First-principles data

Calculations on the decomposition of surface-bound Al(CH₃)₃Br to surface-bound Al(CH₃)₃ and bromine adatom on Mo(110) with rev-vdW-DF2 (remark: this method puts whole depositions too far uphill; an adsorbate has partly split; a pose with a barely broken bond is lower) yield a reaction energy (each species adsorbed separately) of -1.24 eV. With rev-vdW-DF2, we obtain for *SiF₃I → *SiF₃ + *I on TaSi₂(101̄2) (Si-terminated) (remark: not checked against measurements; the surface itself rearranges) a reaction energy (each species adsorbed separately) of -1.33 eV. Calculations on Zn(C₂H₅)₂F* + RuOF₃* → RuO(C₂H₅)F₃* + Zn(C₂H₅)F* on Ru(0001) with r²SCAN+rVV10//rev-vdW-DF2 (remark: this method puts whole depositions too far uphill) yield a reaction energy (each species adsorbed separately) of -0.09 eV. With r²SCAN+rVV10//rev-vdW-DF2, we obtain for the reaction SiICH3* → SiCH3* + I* on Si-terminated C54-TiSi2(111) (remark: not checked against measurements) a reaction energy (each species adsorbed separately) of -0.07 eV. With r²SCAN+rVV10//rev-vdW-DF2, we obtain for the reaction CHC* → CH* + C* on Si-terminated Mo3Si(110) (remark: not checked against measurements) a reaction energy (each species adsorbed separately) of 0.97 eV. Calculations on dissociation of adsorbed CCN into adsorbed C2 and an adsorbed N atom on Si-terminated IrSi(011) (axes b < a < c) with rev-vdW-DF2 (remark: not checked against measurements) yield a reaction energy (each species adsorbed separately) of 1.38 eV. With optB88-vdW//rev-vdW-DF2, we obtain for the decomposition of surface-bound PF₂O to surface-bound PFO and fluorine adatom on Rh(111) (remark: not checked against measurements) a reaction energy (each species adsorbed separately) of 0.59 eV. With HSE06-D3(BJ)//r²SCAN+rVV10, we obtain for the reaction Si-H* + Mo(C6H6)2 → Si-Mo(C6H6)(C6H6·H)* on H-passivated Si(100)-2×1 with each dimer atom bonded to one H (1.18 nm² supercell) (remark: not checked against measurements; a structure isn't fully relaxed) a reaction energy (from the separated reactants to the adsorbed products) of -0.55 eV.